Calculations on interstitial O in Pt (Fm-3m) (most stable site, O next to 4 Pt) with r²SCAN (remark: run without spin, though r2SCAN would give the crystal moments) yield a minimum O-Pt distance of 2.00 angstrom and a separation of the oxygen atom from the closest ideal O-neighboring platinum lattice site of 1.71 angstrom.